{"formula": "the aqueous cleavage of the Ge-O bond of Ge(OH)2F-OSiH3 (a cluster model of SiGe's oxide) by HF2⁻", "case": "3 further explicit waters, etchant at 1 mol/L, associative path", "xc": "ωB97M-V/C-PCM//B3LYP-D4", "remark": "this method missed its lab check; in ωB97M-V/SMD it lies below a neighboring minimum, so is no barrier from that side", "ΔG(separated reactants → H-transfer TS3) at 25 °C [kJ/mol]": -12.1}
{"formula": "adsorbed Co2(CO)8 on alpha-cristobalite SiO2(101), 4.9 single SiOH/nm²", "case": "coverage 0.61 per nm², intact", "xc": "RPBE-D3//r2SCAN+rVV10", "remark": "the same calculation in r2SCAN+rVV10 missed its lab check", "adsorption energy E_ads (negative = exothermic) [eV]": -0.53}
{"formula": "amorphous Ta2O5 with 4.7 OH per nm²", "case": "band of the bend of OH bonded to two Ta (the lower in wavenumber of 2 such; one mode per cell), 1.3 nm² cell", "xc": "rev-vdW-DF2", "remark": "not checked against measurements; one small patch, and a learned potential made the glass", "surface-normal component of the infrared intensity per cell [km/mol]": 28}
{"formula": "the reaction SiI2OC(CH3)(CHC(CH3)(O))* → SiIOC(CH3)(CHC(CH3)(O))* + I* on Ru/Si-terminated CsCl-type RuSi(110)", "xc": "RPBE//rev-vdW-DF2", "remark": "not checked against measurements", "reaction energy with each species adsorbed separately [eV]": -0.11}
{"formula": "amorphous InGaZnO_x (In/Ga/Zn molar ratio 2/2/1)", "case": "In atom (bonded to 6 O at 2.10 to 2.50 Å), defect-free, quenched sample 8", "xc": "DFT-r2SCAN", "remark": "such values missed their lab check, which had only other elements; a learned potential made the glass", "¹¹⁵In quadrupolar coupling constant C_Q [MHz]": 186, "asymmetry parameter of the nuclear quadrupole interaction": 0.50}
{"formula": "(0001) facet of Ti5Si3, Si/Ti-terminated, with adsorbed NH", "case": "1.44 nm² cell", "xc": "rev-vdW-DF2", "remark": "not checked against measurements", "mean energy of formation per adsorbate from NH3(g) and H2(g) at 2.1 per nm² [eV]": -1.91, "mean energy of formation per adsorbate from NH3(g) and H2(g) at 4.2 per nm² [eV]": -1.32, "mean energy of formation per adsorbate from NH3(g) and H2(g) at 6.3 per nm² [eV]": -1.05, "mean energy of formation per adsorbate from NH3(g) and H2(g) at 8.3 per nm² [eV]": -0.93, "mean energy of formation per adsorbate from NH3(g) and H2(g) at 10.4 per nm² [eV]": -0.77}
{"formula": "H at the Σ11 (332)[1-10] symmetric tilt grain boundary in bcc Mo", "case": "interstitial, 4.3 solute atoms per nm²", "xc": "LAK + Landauer transport", "remark": "the same calculation in r2SCAN missed its lab check on pure metals' clean boundaries; may not be converged", "ΔγGB (specific resistance change from the clean GB) [fΩ m²]": -0.010, "ASR (area-specific resistance) [fΩ m²]": 0.947, "average electron reflection coefficient [%]": 52.3, "Landauer–Büttiker conductance per unit area [×10¹⁵ S/m²]": 0.5520}
{"formula": "hydrogenated a-SiCN containing 39 atom % H (Si36N22C28H54 supercell)", "case": "reaction Si-H + H2S → Si-SH + H2 of one molecule with one Si-H bond, at one 1.5 Å bond picked for a low transition state, with the attacked Si bonded to 2 H, 1 N and 1 C, and the leaving H to 1 Si", "xc": "rev-vdW-DF2 on r2SCAN+rVV10 geometries", "remark": "the same calculation in r2SCAN+rVV10 missed its lab check on reaction energies; the glass is a bond-switching model", "E(reacted glass) + E(gas-phase by-product) − E(pristine glass) − E(gas-phase reactant) [eV]": -0.58}
{"formula": "Au substituting for Si at the Σ19 (331)[1-10] symmetric tilt grain boundary in diamond-cubic Si", "case": "charge 0, one solute atom per 0.97 nm²", "xc": "DFT-r2SCAN", "remark": "not checked against measurements", "solute segregation energy to the lowest-energy site from a substitutional site in bulk Si (negative if bound) [eV]": -0.64}
{"formula": "Be_Zn substitutional defect at the 180° DW on (21-30) in wz-ZnO", "case": "an IDB* with a kink every 2½ cells, whose step moves those kinks, charge 0, one defect per 89 Å² of wall", "xc": "HSE06 on r2SCAN+rVV10 geometries", "remark": "not checked against measurements", "trapping energy of the defect at the domain wall, positive if attractive [eV]": 0.110, "energy difference between the two domains (absolute value) [eV]": 0.001}
{"formula": "non-crystalline In-Zn oxide of metal composition In:Zn = 1:1", "case": "O atom (bonded to 2 In and 1 Zn; to 2 In and 2 Zn without the defect; 3.95 Å from the defect) at interstitial H (charge -1; as a hydroxyl; nearest metals In at 2.6 Å, In at 2.7 Å, In at 2.7 Å, Zn at 2.9 Å and Zn at 3.1 Å)", "xc": "LAK on r2SCAN geometries", "remark": "such values missed their lab check; a learned potential made the glass; metals trap two of the electrons, and in HSE06 such forms are almost never as stable as charge +1; includes a lasting rearrangement of the glass", "nuclear quadrupole coupling constant C_Q of ¹⁷O [MHz]": 2.24}
{"formula": "adsorbed atomic O on Si-terminated Mo5Si3(110)", "xc": "optB88-vdW//rev-vdW-DF2", "remark": "the same calculation in rev-vdW-DF2 missed its lab check", "formation energy (reference species: H2O(g), H2(g)) [eV]": -1.28}
{"formula": "diffusion of O along the Σ9 (114)[1-10] symmetric tilt grain boundary of fcc Rh", "xc": "DFT-r2SCAN", "remark": "this method missed its lab check", "solute segregation energy from the preferred site in bulk rhodium (negative for binding) [eV]": -1.23}
{"formula": "tetragonal (P42/nmc) HfO2 with Al on 12.5% of the cation sites, Ge on 6.25% of the cation sites and compensating vacancies on 3.12% of the O sites", "case": "stress-free, one quasi-random Hf26Al4Ge2O62 cell", "xc": "DFT-PBEsol", "remark": "the same calculation in r2SCAN+rVV10 missed its lab check; the tetragonal cell is distorted, and is tetragonal only on average", "mean static relative permittivity at constant strain": 24.2, "smallest principal component of the clamped static dielectric tensor": 20.0, "intermediate principal component of the static permittivity tensor (clamped)": 24.3, "largest principal low-frequency dielectric constant, clamped (fixed strain)": 28.4}
{"formula": "H at an interstitial site in amorphous In-Ga oxide (In:Ga = 2:1 at. ratio)", "case": "180-atom sample no. 2", "xc": "DFT-HSE06", "remark": "a learned potential made the glass; not checked against measurements; the RPA puts such levels lower in energy", "E_CBM − ε(+1/-1) for the lowest-energy site at each q (hydride only at q = -1) [eV]": -1.11, "E_CBM − ε(+1/-1), each charge state in its own ground-state site [eV]": -0.87}
{"formula": "hydroxylated α-Al2O3(0001) with 15.3 bridging OH/nm²", "case": "reaction O-H* + SiH2I2 → O-SiH2I* + HI (first ligand exchange), 1.37 nm² cell", "xc": "HSE06-D3(BJ)//r2SCAN+rVV10", "remark": "r2SCAN+rVV10 missed its lab check on barriers; the saddle covers only part of the step", "activation energy referenced to an intermediate [eV]": 0.27, "saddle-point energy relative to the separated reactants [eV]": -0.61, "overall reaction barrier, maximum energy rise from any state to a subsequent state, including product desorption [eV]": 0.93}
{"formula": "Si2N2O", "sg": "Cmc21", "case": "N on O's site next to a vacancy of O, charge -1, Cs symmetry, atom: the defect's N, with 2 Si as neighbours", "xc": "DFT-r2SCAN", "remark": "the structure may be metastable in r2SCAN", "largest eigenvalue of the on-site force-constant matrix (all other atoms held fixed) [eV/Å²]": 69.7, "on-site force constant along the intermediate principal axis (all other atoms fixed) [eV/Å²]": 12.0, "on-site force constant along the softest direction (all other atoms fixed) [eV/Å²]": 4.81}
{"formula": "zinc-blende boron monophosphide", "case": "Sb substitutional on B (SbB), neutral, 1e20 defects/cm³", "xc": "r2SCAN + T-matrix and Boltzmann transport", "remark": "this method missed its lab check; rough, as its electronic state depends on the k-points", "κL (300 K, defect mass perturbation only) [W/(m·K)]": 136, "lattice thermal conductivity at 300 K with defect scattering from force-constant changes only [W/(m·K)]": 163}
{"formula": "Cu2O(100) with 5.6 bridging OH per nm² (a model of copper's native oxide)", "case": "reaction Ru(PhEt)(Et-chd) → Ru(PhEt)* + Et-chd (Ru(PhEt)(Et-chd) = (1-ethyl-1,4-cyclohexadiene)(ethylbenzene)ruthenium), 1.43 nm² cell, gas at 10 Pa", "xc": "transition-state theory on optB88-vdW//r2SCAN+rVV10", "remark": "r2SCAN+rVV10 missed its lab check on sticking probabilities; a higher saddle may lie on the way; a lower path may exist; with estimated vibrations", "log10 of the reactive sticking coefficient at 250 °C": -18.2}
{"formula": "rock salt Al0.67Sc0.33N with Hf on 18.8% of the cation sites and compensating vacancies on 6.25% of the cation sites", "case": "stress-free, one quasi-random Al20Sc16Hf9N48 cell", "xc": "r2SCAN+rVV10", "remark": "not checked against measurements", "a [angstrom]": 4.335}
{"formula": "amorphous InGaZnO_x (In/Ga/Zn molar ratio 3/1/2)", "case": "In atom (with a share of the trapped electrons; neighbours O at 2.13, 2.13, 2.22, 2.52 and 2.63 Å; nearest metal In at 3.15 Å; 1.77 Å from the defect) at an O vacancy (charge 0; the missing O was bonded to 3 In; nearest metals In at 1.8 Å, In at 1.8 Å, In at 2.1 Å, Ga at 3.6 Å and Zn at 3.7 Å)", "xc": "DFT-r2SCAN", "remark": "such values missed their lab check, which had only other elements; a learned potential made the glass", "¹¹⁵In quadrupolar coupling constant C_Q [MHz]": 177, "asymmetry parameter of the nuclear quadrupole interaction": 0.68}
{"formula": "regular O site near the interface between amorphous InGaZnO4 and amorphous Al2O3 on top of it", "case": "2.5 Å into the amorphous InGaZnO4 from interface 2, total charge +1, reaction: O-H → H on another O, sought towards the channel's middle", "xc": "DFT-r2SCAN", "remark": "one path at one site in one model; only H's modes are counted; not checked against measurements", "zero-point energy contribution to the forward reaction barrier for hydrogen (¹H) [eV]": -0.138, "zero-point energy correction to the forward activation energy, with deuterium [eV]": -0.098, "ΔZPE of the reverse barrier with hydrogen [eV]": -0.144, "zero-point energy correction to the reverse barrier for deuterium [eV]": -0.102, "ZPE correction to the reaction energy (H) [eV]": 0.006, "zero-point energy correction to the reaction energy, with deuterium [eV]": 0.004}
{"formula": "removal of OH from gaseous TiO(OH)2 to leave TiO(OH)", "xc": "B2GP-PLYP-D3(BJ)//ωB97X-D3(BJ)", "remark": "not checked against measurements", "dissociation energy at 0 K [eV]": 5.41}
{"formula": "HfO2:Be (Pca2₁, 3.12% cation-site substitution, 1.56% of O sites vacant for charge balance)", "case": "stress-free, one quasi-random Hf31BeO63 cell, uniform polarization reversal with oxygen crossing the cation planes, through Pbcm", "xc": "DFT (LDA)", "remark": "the same calculation in r2SCAN+rVV10 missed its lab check; real films switch at far lower fields", "forward intrinsic coercive field (maximum-slope estimate from the switching path) [MV/cm]": 25.9, "backward intrinsic coercive field (maximum-slope estimate from the switching path) [MV/cm]": 17.3}